Computed values

Within rev-vdW-DF2, CrMoRu6Al4 (space group Amm2) is found to have a computed band gap of 0.0 eV.
Within r2SCAN-L, the Sc_Nb defect in A15 Nb3Te (1 in 24) is found to have a density of states within about 0.4 eV of the Fermi level of 0.525 states/eV per atom.
A (010) film of Sc3RhGaAl2Sn2 (about 12 Å thick ({10-10} on the underlying hexagonal axes), with Hf for the outermost Sc) was studied in BEEF-vdW, where its work function equals 4.0 eV.
Within HSEsol, Heusler MnFe2Si is found to have a density of states within about 0.4 eV of the Fermi level of 0.664 states/eV per atom, a spin polarisation near the Fermi level of -58.20 % and a largest spin moment on one atom of 3.260 μB.